{"compound": "Bi2MnFeO6", "space_group": "R3, rhombohedral", "system": "(0001) biaxial strain, ε = -1%", "method": "PBEsol", "atomic volume [A^3/atom]": 11.6}
{"compound": "BiFeO3", "space_group": "R3c", "system": "+2% biaxial strain in the (10-10) plane, other dimensions held", "method": "HSEsol", "magnetic moment per atom [μ_B/atom]": 1.00, "measured": "BiFeO3 (perovskite): saturation moment per atom 0.01 μB (in a saturating field, 5 K, weak ferromagnetism of canted antiferromagnet, epitaxial film, SQUID magnetometry)"}
{"compound": "KTiO3", "space_group": "P4mm", "method": "PBE", "heat of formation [eV/atom]": -2.22}
{"compound": "Sr4RuIrO8", "space_group": "C2/m", "method": "SevenNet-0 (machine-learned potential)", "incompressibility [GPa]": 117}